Calculations on a neutral Au-on-Ti antisite (8-fold site) in Ti2Pd2Au2InAl [P-4m2] (32-atom cell, from the pure elements) with rev-vdW-DF2 (remark: doubtful: it includes the strain energy of another functional's geometry) yield a defect formation energy of 1.4 eV. Calculations on a neutral O vacancy (V_O) (site 1 of 7) in Na₂Ti₆O₁₃ (sodium hexatitanate) [#12] (42-atom cell, from the pure elements) with vdW-DF2 (remark: doubtful: it includes the strain energy of another functional's geometry) yield a defect formation energy of 6.1 eV.